First-principles data

crystal  space group  case  functional  result
Fe1 Mn1 P2 S6  C2, no. 5  -  rev-vdW-DF2  DOS near E_F (about ±0.2 eV) 0.716 states/eV per atom; spin polarisation near the Fermi level -3.73 %; highest spin moment of any atom 3.862 μB
Co-Ni compound CoNi₆  C2/m, no. 12  (100) slab, 9.9 Å film  GGA-PBEsol  DOS near E_F (about ±0.2 eV) 1.449 states/eV per atom; spin polarisation near the Fermi level -75.95 %; highest spin moment of any atom 1.727 μB
gold  -  (111) thin film, about 7 Å thick, with Fe for the outermost Au  MS2  DOS near E_F (about ±0.2 eV) 1.557 states/eV per atom; spin polarisation near the Fermi level -81.09 %; highest spin moment of any atom 3.172 μB
Ge2 Si2 Ta1 Ti1  C2, no. 5  -  GGA-PBE  DOS near E_F (about ±0.2 eV) 0.284 states/eV per atom
Ca1 Ge2 Mg1 Si2  R3m, no. 160  (112̄0) slab, 5.8 Å film  GGA-PBE  DOS near E_F (about ±0.2 eV) 0.526 states/eV per atom
scandium niobium indium carbide ScNbInC  P6₃mc, no. 186  (101̄0) slab, 11.3 Å film  GGA-PBE  DOS near E_F (about ±0.2 eV) 0.631 states/eV per atom
211 MAX phase Nb₂AlC  -  (112̄0) slab, 4.7 Å film  GGA-PBEsol  DOS near E_F (about ±0.2 eV) 0.505 states/eV per atom
fcc cobalt  -  (111) slab, 8.1 Å film  GGA-PBE  DOS near E_F (about ±0.2 eV) 0.812 states/eV per atom; spin polarisation near the Fermi level -62.37 %; highest spin moment of any atom 1.773 μB